DFT results

CuCo5 (Cmmm) / LDA / density of states within about 0.2 eV of the Fermi level 1.118 states/eV per atom / spin polarisation near the Fermi level -70.35 % / largest spin moment on one atom 1.619 μB
Sn2Si4GeC (Pm, monoclinic), +3.38% shear strain between [001] and [010] / HSE / density of states within about 0.2 eV of the Fermi level 0.034 states/eV per atom
UNiSn2 (P4/nmm) / BEEF-vdW (remark: not the ground state) / density of states within about 0.2 eV of the Fermi level 1.194 states/eV per atom / spin polarisation near the Fermi level 47.30 % / largest spin moment on one atom 2.296 μB
intermetallic V7Sn (I4/mmm, tetragonal) / LDA (VWN) / density of states within about 0.2 eV of the Fermi level 1.328 states/eV per atom
intermetallic Mg2Hf2Zr (I4/mmm, tetragonal) / v2-sregTM / density of states within about 0.2 eV of the Fermi level 0.696 states/eV per atom
scandium chromium carbide (ScCr4C4) (I4/m, tetragonal), on the lattice of YCr4C4 / vdW-DF2 / density of states within about 0.2 eV of the Fermi level 0.875 states/eV per atom
strontium cadmium germanide (SrCd4Ge3) (P4/mmm, tetragonal) / optB88-vdW / density of states within about 0.2 eV of the Fermi level 0.218 states/eV per atom
copper antimonide (CuSb) (P21/m, monoclinic) / r²SCAN / density of states within about 0.2 eV of the Fermi level 0.397 states/eV per atom / mean Fermi velocity 9.874 10⁵ m/s
Al3GeN (Pm-3m), at 12 GPa / MS-B86bl / density of states within about 0.2 eV of the Fermi level 0.265 states/eV per atom
Ni2PtSi (Pmc21), on the lattice of Ni2GeSi / GGA-PBEsol (remark: doubtful: the average over energy may be far from the value at the Fermi level itself, and can even change the other way) / density of states within about 0.2 eV of the Fermi level 0.449 states/eV per atom
ScSbRu2O6 (C2/m, monoclinic) / LDA / density of states within about 0.2 eV of the Fermi level 0.563 states/eV per atom
intermetallic FeCo5Al2 (I4/mmm, tetragonal) / MS-PBEl / density of states within about 0.2 eV of the Fermi level 0.408 states/eV per atom / spin polarisation near the Fermi level -17.09 % / largest spin moment on one atom 2.890 μB
vanadium aluminum carbide (V5AlC2) (Immm, orthorhombic) / HSE / density of states within about 0.2 eV of the Fermi level 0.319 states/eV per atom
Ti2Mo2C3N (R-3m, rhombohedral) / WC / density of states within about 0.2 eV of the Fermi level 0.329 states/eV per atom
Zn6CAs2 (P-31m, trigonal), at 10 GPa / vdW-DF-cx / density of states within about 0.2 eV of the Fermi level 0.172 states/eV per atom
ordered Hf0.5Ti0.5Si0.5Ge0.5 (P21/m, monoclinic) / LDA / density of states within about 0.2 eV of the Fermi level 0.397 states/eV per atom
ordered RuGe0.4Si0.6 (P2/m, monoclinic), on the lattice of Co5Ge2Si3 / r2SCAN+rVV10 / density of states within about 0.2 eV of the Fermi level 0.197 states/eV per atom
titanium molybdenum nitride (TiMoN2) (Pmm2, orthorhombic) / HSE / density of states within about 0.2 eV of the Fermi level 0.021 states/eV per atom
YPt2Ge2 (P4/nmm), at 6 GPa / HISS+SOC / density of states within about 0.2 eV of the Fermi level 0.354 states/eV per atom
In2S2Te (Immm, orthorhombic) / GGA-PBEsol / density of states within about 0.2 eV of the Fermi level 0.255 states/eV per atom / shear modulus (Hill average) 19.14 GPa / Young's modulus (Hill average) 49.56 GPa / Poisson's ratio (Hill average) 0.295 / longitudinal speed of sound in a polycrystal 3.551 km/s / transverse speed of sound in a polycrystal 1.915 km/s
cadmium lead telluride (Cd4PbTe5) (R-3m, rhombohedral), at 3 GPa / LDA (remark: doubtful) / density of states within about 0.2 eV of the Fermi level 0.315 states/eV per atom
intermetallic Cr2Mn (C2/m, monoclinic), -1.5% biaxial strain in the (010) plane / r²SCAN / density of states within about 0.2 eV of the Fermi level 1.090 states/eV per atom / energy relative to the unstrained cell 9.115 meV/atom / mean in-plane stress, positive in tension -8.961 GPa
PtNi3SiGe (P-6m2, hexagonal) / HSE / density of states within about 0.2 eV of the Fermi level 0.354 states/eV per atom
molybdenum iron germanide (MoFe2Ge) (Ama2, orthorhombic) / GGA-PBEsol / density of states within about 0.2 eV of the Fermi level 0.855 states/eV per atom / spin polarisation near the Fermi level -6.45 % / largest spin moment on one atom 2.214 μB